Calculated properties

crystal  space group  theory  theoretical smallest valence-to-conduction band gap at the same k-point [eV]
orthorhombic AlB$_{7}$As$_{8}$  Fmm2  PBE+D3(BJ)  0.625